mBEEF run on cubic Mg2GeSe4 (No. 227), +1.5% biaxial strain in (001), no Poisson relaxation finished: strain energy per atom = 5.530 meV atom⁻¹, half-trace of the in-plane stress tensor (compression negative) = 1.920 GPa
PET-OMat-S (machine-learned potential) run on orthorhombic AgHgSI (No. 51), (001) biaxial strain, ε = +1.6% finished: strain energy per atom = 1.314 meV atom⁻¹, half-trace of the in-plane stress tensor (compression negative) = 0.432 GPa
MS0 run on tetragonal Mg2BeZn2Te5 (No. 119), -0.8% [110] uniaxial strain finished: strain energy per atom = 0.067 meV atom⁻¹, axial stress under uniaxial loading (tensile positive) = -0.229 GPa
MACE-MPA-0 (machine-learned potential) run on rhombohedral TaTiCo3Cu (No. 160), +2.4% [0001] uniaxial strain finished: strain energy per atom = 5.080 meV atom⁻¹, axial stress under uniaxial loading (tensile positive) = 5.323 GPa
MACE-MPA-0 (machine-learned potential) run on Sc2Se3 (Fddd), +3% uniaxial strain along [001], other dimensions held finished: strain energy per atom = 5.965 meV atom⁻¹, axial stress under uniaxial loading (tensile positive) = 2.501 GPa
DFT-PBEsol run on orthorhombic Co7Ag (No. 42), (001) biaxial strain, ε = +2% (remark: doubtful) finished: strain energy per atom = 9.882 meV atom⁻¹
PET-OMAD-S (machine-learned potential) run on ZnO (P3m1), +3.6% biaxial strain in the (0001) plane finished: strain energy per atom = 20.55 meV atom⁻¹, half-trace of the in-plane stress tensor (compression negative) = 7.535 GPa
PET-OMat-S+D3(BJ) (machine-learned potential) run on orthorhombic Ca3GeO (No. 74), -1% [100] uniaxial strain finished: strain energy per atom = 0.800 meV atom⁻¹, axial stress under uniaxial loading (tensile positive) = -1.258 GPa
SevenNet-0 (machine-learned potential) run on rock-salt NpS, (001) biaxial strain, ε = +2.4% finished: strain energy per atom = 14.68 meV atom⁻¹, half-trace of the in-plane stress tensor (compression negative) = 4.422 GPa
DFT-r2SCAN run on tetragonal FePt4Zn (No. 123), (001) biaxial strain, ε = -1.5% (remark: doubtful) finished: strain energy per atom = 6.015 meV atom⁻¹
DFT (LDA) run on cinnabar (HgS), (11-20) biaxial strain, ε = -0.75% finished: strain energy per atom = 0.766 meV atom⁻¹, half-trace of the in-plane stress tensor (compression negative) = -0.776 GPa
DFT-r2SCAN run on orthorhombic Ta3W3Mo2 (No. 71), +2.4% axial strain along [001] at fixed cross-section (remark: doubtful) finished: strain energy per atom = 11.90 meV atom⁻¹